ScBiO3 in Cc, under biaxial strain of +1.5% in the (001) plane by GGA-PBEsol → largest Bi–ligand distance in the first coordination shell 2.492 angstrom, strain perpendicular to the (001) plane -0.983 %
Y4AsBiSb2 in Cmmm, under biaxial strain of -1.2% in the (001) plane by r²SCAN → largest Bi–ligand distance in the first coordination shell 3.152 angstrom, strain perpendicular to the (001) plane 0.821 %
BaBi2O4 in C2/m, under 4.5 GPa pressure by r2SCAN+D3(BJ) → largest Bi–ligand distance in the first coordination shell 2.301 angstrom, ΔV/V_0 -10.56 %
orthorhombic perovskite BiInO3 in Pna2_1, under biaxial strain of +1% in the (010) plane by HSE06 (remark: doubtful: two programs disagree under PBEsol) → largest Bi–ligand distance in the first coordination shell 3.000 angstrom
Bi5SbWO12 in P1, under biaxial strain of +3% in the (010) plane by r²SCAN (remark: doubtful: two programs disagree under PBEsol) → largest Bi–ligand distance in the first coordination shell 3.061 angstrom
ScBiS2 in C2/c, -2.4% uniaxial strain along [010] by GGA-PBEsol → largest Bi–ligand distance in the first coordination shell 2.756 angstrom, average strain perpendicular to the loading direction 0.613 %
BiO2 in C2/c, -1.6% uniaxial deformation along [100] by r²SCAN → largest Bi–ligand distance in the first coordination shell 2.312 angstrom, average strain perpendicular to the loading direction 0.406 %
NiBi2 in C2/m, under 1 GPa pressure by r²SCAN → largest Bi–ligand distance in the first coordination shell 2.900 angstrom, ΔV/V_0 -2.172 %